Calculated properties

Task: estimate the rev-vdW-DF2//r²SCAN+rVV10 result for the reaction Hhfac → C5HF6O2* + H* (by C-H scission; Hhfac = hexafluoroacetylacetone (enol)) on clean Cu(111) surface (simulation cell cross-section 0.88 nm²) (remark: r2SCAN+rVV10 missed its lab check on barriers).
Answer: activation energy E$_{a}$ referenced to the adsorbed state 1.31 eV and E$_{TS}$ − E(separated reactants) 1.18 eV

Task: estimate the ωB97M-V/SMD//B3LYP-D4 result for the aqueous reaction H2O + H6O9Si3 (SMILES O[Si]1(O)O[Si](O)(O)O[Si](O)(O)O1) → Si(OH)3(OSi(OH)2(OSi(OH)3)) (pure water as a continuum only, non-dissociated solutes at 1 mol/L) (remark: checked against only a few measurements).
Answer: Δ$_{r}$G(25 °C) 20.5 kJ/mol and change in electronic energy on reaction -15.9 kJ/mol